We ran r²SCAN+rVV10 with HSE06 band edges on the R-3m BaSiF6(10-10)/I-42d SiO2(110) heterojunction and found that its valence offset (film less substrate) is -0.44 eV and its conduction offset (film less substrate) is 2.04 eV.

We ran r²SCAN+rVV10 with HSE06 band edges on I4/mcm KN3(100) on P-3m1 PtS2(0001) and found that its valence offset (film less substrate) is -0.50 eV and its conduction offset (film less substrate) is 3.82 eV.

When the Pm-3m K3AuO(110)/Fd-3m La2Hf2O7(110) heterojunction is calculated with r²SCAN+rVV10 with HSE06 band edges, the valence offset (film less substrate) is 2.78 eV and the conduction offset (film less substrate) is -1.72 eV.

When Pbam Bi2Al4O9(010) on C2/m Ga2O3(100) is calculated with r²SCAN+rVV10 with HSE06 band edges, the valence offset (film less substrate) is 0.77 eV and the conduction offset (film less substrate) is 0.47 eV.

When the P63mc ZnO(11-20)/Fm-3m LiBr(100) heterojunction is calculated with r²SCAN+rVV10 with HSE06 band edges, the valence offset (film less substrate) is 0.06 eV and the conduction offset (film less substrate) is -3.56 eV.

When the F-43m GaP(110)/P-4m2 InGaP2(112) [zincblende (110)] heterojunction is calculated with r²SCAN+rVV10 (remark: not checked against measurements), the valence offset (film less substrate) is -0.19 eV and the conduction offset (film less substrate) is 0.20 eV.

We ran r²SCAN+rVV10 with HSE06 band edges on the P21/c ZrO2(11-1)/Cmc21 Ag2GeS3(100) heterojunction and found that its valence offset (film less substrate) is -1.95 eV and its conduction offset (film less substrate) is 1.63 eV.

When the P-4m2 InGaAs2(001) [zincblende (100)]/I-42d MgSiAs2(001) heterojunction, fit 2 is calculated with r²SCAN+rVV10 with HSE06 band edges (remark: not checked against measurements), the valence offset (film less substrate) is 0.50 eV and the conduction offset (film less substrate) is -0.70 eV.